[PBEsol ΔSCF on r2SCAN geometries] low quartz (SiO2), Ge–Cu complex (Ge_Si–Cu_i), charge +1, atom: Ge with 4 O at 1.71 to 1.79 Å, part of the defect (remark: such values missed their lab check): Ge 2p XPS chemical shift vs. Ge on the Si site (q = 0) = 1.15 eV
[r2SCAN+rVV10] Pca2₁ ZrO2 with Ba on 6.25% and Ta on 12.5% of the cation sites, 0 GPa, Zr26Ta4Ba2O64 quasirandom supercell, single configuration, single domain, 1-axis on the long axis, 3-axis on the polarization vector as defined from cubic fluorite (remark: not checked against measurements): elastic stiffness constant C11 = 308 GPa, elastic stiffness constant C22 = 331 GPa, elastic stiffness constant C33 = 321 GPa, elastic stiffness constant C23 = 112 GPa, elastic stiffness constant C13 = 92 GPa, elastic stiffness constant C12 = 121 GPa
[optB88-vdW//rev-vdW-DF2] HfSi2(s) formation via HfCl4(g) + 2 SiH4(g) → HfSi2(s) + 2 H2(g) + 4 HCl(g) (remark: this method missed its lab check, putting depositions too far uphill): reaction energy (electronic) = 4.03 eV, reaction free energy ΔG(T = 200 °C, pi = 1 bar for each gas) = 2.35 eV, reaction free energy ΔG(T = 300 °C, pi = 1 bar for each gas) = 2.02 eV, reaction free energy ΔG(T = 400 °C, pi = 1 bar for each gas) = 1.68 eV
[r2SCAN ΔSCF] amorphous In-Zn-O with In:Zn = 5:1, metal with a share of the trapped electrons at interstitial H (charge -1; with two electrons trapped on metals) (remark: not checked against measurements; a learned potential made the glass; most sites may ionize in a larger cell; some sites aren't minima in HSE06; most sites include a lasting rearrangement of the glass; most sites are probably less stable than at charge +1): 1σ of the In 3d CLS (N = 44 sites with In as that atom) = 0.20 eV
[ωB97X-D3(BJ)] the gas-phase oxidative addition Ir(EtCp)(CO) + SiH2Cl2 → IrH(SiHCl2)(EtCp)(CO): entropy of reaction at 298 K and 1 bar = -201.8 J/(mol K), change in zero-point energy on reaction = 8.0 kJ mol⁻¹
[rev-vdW-DF2 on r2SCAN+rVV10 geometries] GeS2 in the amorphous state, one CO molecule, lowest-energy solute site in one amorphous cell, centred 2.98 Å from the nearest atom of the solute-free host, minimum solute–host separation r(C–Ge) = 2.40 Å (remark: not checked against measurements; a learned potential made the glass): solution energy (relative to the free gas, negative if bound) = -0.26 eV
[DD-r2SCAN] zinc-blende Si0.5Ge0.5 in F-43m, no. 216, Tc substitutional on Si, chemically ordered alloy, most stable configuration at every charge state (remark: not checked against measurements): donor level (+/0) above Ev = 0.07 eV, rate of change with pressure of ET − EV for the (+1/0) level = -12 meV/GPa, shift per unit pressure of the (+1/0) trap depth measured from the conduction band edge, EC − ET = -4 meV/GPa
[RPBE on rescaled rev-vdW-DF2 geometries] single Mg_Si defect 5.6 Å beneath the Si-terminated ZrSi2(021) surface, in the c < a < b setting (remark: the same calculation in rev-vdW-DF2 missed its lab check on pure metals): Mg-for-Si substitution energy vs. solid magnesium and silicon = 1.45 eV